Calculated properties

Pca2_1 HfO2 (101) slab in vacuum (8 cation layers), polar c axis, 1×2 supercell, 1 OH⁻ adsorbed on the positive surface and as many H⁺ on the negative surface per 73 Å² cell / r2SCAN+rVV10 (remark: not checked against measurements) / mean cation Bader charge in cation layer 1 (counted from the polarization's positive face): 2.59 e / mean cation Bader charge in cation layer 2 (counted from the polarization's positive face): 2.64 e / mean cation Bader charge in cation layer 3 (counted from the polarization's positive face): 2.66 e / mean cation Bader charge in cation layer 4 (counted from the polarization's positive face): 2.66 e / mean cation Bader charge in cation layer 5 (counted from the polarization's positive face): 2.66 e / mean cation Bader charge in cation layer 6 (counted from the polarization's positive face): 2.67 e
Pca2_1 Hf0.5Zr0.5O2 (111) slab in vacuum (5 cation layers), polarization along the c axis, alternating Hf/Zr layers, OH⁻ added to the positive side and H⁺ to the negative side, 2 of each per 45 Å² surface cell / r2SCAN+rVV10 (remark: not checked against measurements; it may have no barrier to the lower form; only metastable) / mean cation Bader charge in cation layer 1 (counted from the polarization's positive face): 2.64 e / mean cation Bader charge in cation layer 2 (counted from the polarization's positive face): 2.67 e / mean cation Bader charge in cation layer 3 (counted from the polarization's positive face): 2.67 e / mean cation Bader charge in cation layer 4 (counted from the polarization's positive face): 2.67 e / mean cation Bader charge in cation layer 5 (counted from the polarization's positive face): 2.64 e
Pca2_1 ZrO2 (101) slab in vacuum (8 cation layers), polar along c, added NH2⁻/H⁺ ion pairs at 1 per 37 Å² cell, anion on the positive face and cation on the negative / r2SCAN+rVV10 (remark: not checked against measurements) / mean cation Bader charge in cation layer 1 (counted from the polarization's positive face): 2.60 e / mean cation Bader charge in cation layer 2 (counted from the polarization's positive face): 2.65 e / mean cation Bader charge in cation layer 3 (counted from the polarization's positive face): 2.68 e / mean cation Bader charge in cation layer 4 (counted from the polarization's positive face): 2.68 e / mean cation Bader charge in cation layer 5 (counted from the polarization's positive face): 2.68 e / mean cation Bader charge in cation layer 6 (counted from the polarization's positive face): 2.68 e
(110)-cut slab of alpha-PbO2-type TiO2 (Pbcn) with 4 cationic layers and vacuum on both sides, Miller indices referred to a 4.5 × 5.5 × 4.9 Å cell, clean surface / r2SCAN+rVV10 (remark: not checked against measurements) / mean cation Bader charge in cation layer 1 (counted from the surface, mean of both faces): 2.30 e / mean cation Bader charge in cation layer 2 (counted from the surface, mean of both faces): 2.35 e
free-standing β-Ga2O3 (010) slab (C2/m phase) with 10 cation layers, indices for (a, b, c) = (12.2, 3.0, 5.8) Å, 7 HF(ads) per 69 Å² on each side / r2SCAN+rVV10 (remark: not checked against measurements) / mean cation Bader charge in cation layer 1 (counted from the surface, mean of both faces): 2.07 e / mean cation Bader charge in cation layer 2 (counted from the surface, mean of both faces): 1.97 e / mean cation Bader charge in cation layer 3 (counted from the surface, mean of both faces): 1.96 e / mean cation Bader charge in cation layer 4 (counted from the surface, mean of both faces): 1.95 e / mean cation Bader charge in cation layer 5 (counted from the surface, mean of both faces): 1.95 e
free-standing (110) film of 3 cation layers cut from zinc blende (F-43m) GaN, Miller indices referred to a 4.5 × 4.5 × 4.5 Å cell, clean surface / r2SCAN+rVV10 (remark: not checked against measurements) / mean cation Bader charge in cation layer 1 (counted from the surface, mean of both faces): 1.50 e / mean cation Bader charge in cation layer 2 (counted from the surface, mean of both faces): 1.58 e